DFT results

With DFT (LDA), we obtain for Mn2FeIr2CoGa2 (space group P-4m2, no. 115) an average DOS within approximately ±0.2 eV of the Fermi level of 0.770 states/eV per atom, a spin polarisation in the vicinity of the Fermi level of 90.76 % and a largest local magnetic moment (spin contribution) of 2.707 μ_B.